Computed values

1. reaction Ni(iPr-amd)2* → Ni(iPr-amd)* + iPr-amd* on Al/Ni-terminated NiAl(110) precovered with 0.6 iPr-amd per nm², 1.64 nm² cell, iPr-amd: N,N'-diisopropylacetamidinate: RPBE//rev-vdW-DF2 (remark: the layer rearranges into a higher form than its reference, and a lower one may exist; the barrier may be far too high, as the path may not begin at the reactant's lowest pose; the barrier may be far too high, as the top wasn't joined to the reactant; no saddle, as the path falls straight to the products; the reactant is unbound in this method, so this means little) peak energy of the proposed reaction pathway with respect to the adsorbed reactant 1.07 eV
2. reaction AlH2(Cp)* → AlH2* + (Cp)* on Al-terminated Ni2Al3(10-11): RPBE//rev-vdW-DF2 (remark: an adsorbate's ring lies on the surface, and has nearly left its metal; an earlier saddle may be higher; no saddle was found on the path) peak energy of the proposed reaction pathway with respect to the adsorbed reactant 0.01 eV